At the r2SCAN+rVV10 level, potassium magnesium antimonide (KMg4Sb3) (P4/mmm) shows a hole mass (in the ab plane) of 0.92 m_e and a hole mass (along c) of 0.30 m_e.